An F atom (bonded to Ir of the surface) of reacted hexafluorobutadiene (split into F (on Ir) and C4F5 (on Ir and O)) on Ir(111), with a quarter layer of O in fcc hollows (2×2) (coverage 0.98 per nm²) was studied in r2SCAN on r2SCAN+rVV10 geometries (remark: other products may be lower), where its ground-state partial charge on F from Bader analysis equals -0.59 e, its QTAIM charge of F in the presence of the core hole, including the hole's charge equals 0.00 e and its Bader electrons gained by the adsorbate upon core-hole creation (overestimates the charge transfer) equals 0.52.
wurtzite AlN with Ge replacing Al at the 180° domain wall on (21-30) (an IDB* with a kink every 2½ cells, whose step moves those kinks, charge +1, one defect per 82 Å² of wall) was studied in r2SCAN+rVV10 (remark: not checked against measurements; uncorrected for its images' field, which can attract the wall), where its defect-to-DW binding energy (positive means attraction) equals 0.005 eV and its magnitude of ΔE between the domains on either side of the wall equals 0.000 eV.
the gas-phase ion-pair formation e⁻ + Te(NMe2) → Te⁻ + NMe2⁺ + e⁻ was studied in CCSD(T)//ωB97X-D3(BJ) (remark: not checked against measurements; a ground state's spin is unsure; the ion is taken intact, though it has a lower isomer), where its thermochemical reaction threshold ΔE(0 K) equals 8.92 eV.
cleavage of the Si(NH2)–NH2 bond in gas-phase Si(NH2)2 was studied in B2GP-PLYP-D3(BJ)//ωB97X-D3(BJ) (remark: not checked against measurements), where its D_0 equals 4.22 eV.
An In atom (bonded to 4 O at 1.99 to 2.05 Å) in amorphous multicomponent oxide with In, Ga and Zn cations in a mole ratio of 3:1:2 (defect-free, quenched sample 5) was studied in LAK on r2SCAN geometries (remark: such values missed their lab check, which had only other elements; a learned potential made the glass), where its ¹¹⁵In quadrupole coupling C_Q (eQV_zz/h) equals 144 MHz.
interstitial N in an W(110)-electroded amorphous HfO2 stack with an areal O excess of 6.2 nm⁻² (1.3 Å from the electrode's outer plane at interface 1, 8.8×10¹³ per cm²) was studied in r2SCAN (remark: one site in one model; includes a wider rearrangement of the stack; only its sign was checked against measurements), where its shift in electron barrier height (positive if the EWF increases) equals 0.12 eV.
the (111) twin boundary in monoclinic HfO2 was studied in PBEsol (remark: not checked against measurements), where its work of separation into two free surfaces equals 1.75 J m⁻².
Within transition-state theory on RPBE//r2SCAN+rVV10, the etch step (*Si)(*SiH)2SiH + HCl(g) → (*SiH)2SiHCl + *SiH (HCl breaking the Si-Si back bond) on H/Si(110) at a coverage of one H on every top-layer Si atom (1.25 nm² cell) (remark: r2SCAN+rVV10 missed its lab check on barriers) is found to have a common logarithm of the rate in s⁻¹ per empty site for crossing the barrier from the gas at 1 Torr and 25 °C of -39.4, a common logarithm of the rate in s⁻¹ per empty site for crossing the barrier from the gas at 1 Torr and 250 °C of -21.1 and a common logarithm of the rate in s⁻¹ per empty site for crossing the barrier from the gas at 1 Torr and 600 °C of -11.3.
the gas-phase dissociation TaCl(NH2)⁻ → TaCl⁻ + NH2 was studied in ωB97M-V//ωB97X-D3(BJ) (remark: not checked against measurements; a ground state's spin is unsure), where its ΔE_diss(0 K) equals 4.34 eV.
the ionizing collision of an electron with a free AsHF molecule producing AsH + F⁺ + 2e was studied in CCSD(T)//ωB97X-D3(BJ) (remark: not checked against measurements), where its thermochemical reaction threshold ΔE(0 K) equals 21.50 eV.
Within PBE0-D3(BJ)/SMD//B3LYP-D4, the aqueous cleavage of the Ga-N bond of [Ga(OH)3-NH2]⁻ (a cluster model of GaN in an alkali) by acid hydrolysis with H3O⁺ (3 further explicit waters, etchant at 1 mol/L, hydrolysis) (remark: this method missed its lab check; the change with temperature is unreliable; the metal has fewer neighbors than in many solids, so may react far more easily than its film; the metal may hold too few waters; ωB97M-V's barriers on metals are below measured ones) is found to have a log10(k_Eyring/s⁻¹) per bond at 80 °C with 1 mol/L etchant of 6.7 and a log10(k_Eyring/s⁻¹) per bond at 160 °C with 1 mol/L etchant of 7.9.
COS on α-cristobalite SiO2(101) with 4.9 single silanols per nm² (coverage 0.61 per nm², intact) was studied in rev-vdW-DF2//r2SCAN+rVV10 (remark: the same calculation in r2SCAN+rVV10 missed its lab check), where its adsorption energy (negative if bound) equals -0.27 eV.
Mo(NtBu)2(NMe2)2 adsorbed on β-Si3N4(0001) with 6.0 F and 6.0 NH per nm² (coverage 0.67 per nm², intact) was studied in r2SCAN+rVV10, where its d_min(H_ads···F_surf), nonbonded equals 2.38 Å.
The intrinsic stacking fault on (111) in ZnSe in F-43m (under 3% tensile strain along the plane's normal, counting the work against that constant stress) was studied in HSE06 on r2SCAN geometries, where its change in electron potential energy across the fault in the direction of the cation face equals 0.015 eV.
Within a mean-field microkinetic model on rev-vdW-DF2 (worse than guessing on published processes), Al3Ta thermal ALD with alternating Ta(CH3O)5 and Al(C2H5)3 pulses, Ta(CH3O)5 first, on Al-terminated Al3Ta(110) (doses: 10 Pa for 2 s then 100 Pa for 10 s, with 5 s purges) (remark: this model missed its lab check; the model has no sink for the precursor's carbon, so any that stays limits growth; saturation is unsure, as dense layers rebuild the surface; no growth of Al3Ta, with solid TaC favoured; that may be false, as this functional puts deposition too far uphill; not yet steady) is found to have a net Al deposition per ALD cycle at 100 °C of -0.017 atoms/nm² and a net Ta deposition per ALD cycle at 100 °C of 0.013 atoms/nm².
the reaction CH3C(C)C(CH3)CO* + O* → CH2C(C)C(CH3)CO* + OH* on Ru(10-15) was studied in optB88-vdW//rev-vdW-DF2 (remark: the same calculation in rev-vdW-DF2 missed its lab check), where its activation energy relative to the separately adsorbed reactants equals 1.18 eV.
an orthorhombic (Pca2_1) Hf0.5Zr0.5O2(001) ferroelectric capacitor with Ti-terminated TiN(111) electrodes at zero bias (8 cation planes thick, ordered alloy, rock-salt TiN strained to fit the film, abrupt single-domain model, polarization counted from cubic fluorite, with 1 O removed for each outermost cation at its top interface, polarized away from the top interface) was studied in LDA on r2SCAN+rVV10 geometries (remark: not checked against measurements; the film became distorted at an interface), where its internal electric field along the film normal (positive along the polarization) equals -2.5 MV/cm.
A substitutional F impurity at the C site paired with a Si vacancy (F_C–V_Si) in 4H-SiC (on the hexagonal site of Si and the quasi-cubic site of C, net spin 2 μB at charge +1 and 1 μB at charge 0, in a metastable form at charge 0) was studied in HSE06 (remark: the carrier changes its orbital on the way; such barriers missed their lab check, and real ones can be far lower), where its Marcus electron-capture barrier, q = +1 equals 0.76 eV, its hole capture barrier Eb (classical, CCD, initial charge state q = 0) equals 1.66 eV and its non-radiative hole-capture barrier by Marcus theory, starting from charge state 0 equals 1.37 eV.
Within RPBE at r2SCAN's lattice, a substitutional C impurity at the Al site paired with an Al vacancy (C_Al–V_Al) in corundum (Al2O3) (charge -2, C3 symmetry, local vibrational mode: the 2nd highest of 2, mostly of atoms other than the defect's C) (remark: its lab check passed, but had no case like this) is found to have a wave number within the harmonic approximation of 1072 cm⁻¹.
Li on Zn's site in InGaZnO4 in P2/m (Ga and Zn ordered in rows, charge 0, spin 1/2, about C1 symmetry, nucleus: Zn with 4 O at 1.97 to 2.03 Å, 2.03 Å from the atom with the most spin) was studied in r2SCAN on HSE06 geometries, where its quadrupole coupling constant of ⁶⁷Zn equals 12.2 MHz and its net spin within the atom's Voronoi cell equals 0.004 electrons.
Within transition-state theory with Eckart tunneling on PBE0-D3(BJ)//ωB97X-D3(BJ), the gas-phase reaction HfI4 + Si(NH2)4 → Hf(NHSi(NH2)3)I3 + HI (second reactant: a molecular model of an amino group; surface modeled: silicon nitride) (remark: not checked against measurements; the pair has a much lower bound form, so the molecule may stay on the site instead; another of the model's groups binds in the highest saddle, which may lie too low; overstated, as the saddle lies below the reactants; the pair may be trapped as a complex) is found to have a log₁₀ of the rate coefficient in cm³ molecule⁻¹ s⁻¹ at 100 °C in the high-pressure limit of -12.7, a log₁₀ of the rate coefficient in cm³ molecule⁻¹ s⁻¹ at 200 °C in the high-pressure limit of -13.2, a log₁₀ of the rate coefficient in cm³ molecule⁻¹ s⁻¹ at 300 °C in the high-pressure limit of -13.5 and a log₁₀ of the rate coefficient in cm³ molecule⁻¹ s⁻¹ at 400 °C in the high-pressure limit of -13.6.
Within RPBE on r2SCAN+rVV10 geometries, lone strontium atom on a free-standing one-layer 1T-SnS2 membrane with two S vacancies, one in each face and as near each other as possible (remark: the same calculation in r2SCAN+rVV10 missed its lab check) is found to have a −ΔE_ads at the most stable site, relative to the free atom of 4.22 eV and a relative energy of the deepest site (zero: adatom on pristine sheet) of -1.12 eV.
Within PBE0-D3(BJ)//ωB97X-D3(BJ), the gas-phase ion-pair formation e⁻ + HfEtCl → HfCl⁺ + C2H5⁻ + e⁻ (remark: not checked against measurements; the spin-orbit correction may lower a closed shell slightly too much) is found to have a thermochemical reaction threshold ΔE(0 K) of 10.16 eV.
Within optB88-vdW//rev-vdW-DF2, CCHCHCHCC(a) → CHCHCHC(a) + C2(a) at the Si-terminated WSi2(112) surface, tetragonal polymorph (remark: the same calculation in rev-vdW-DF2 missed its lab check) is found to have an ETS − EIS, with the adsorbed reactant as initial state of 1.75 eV.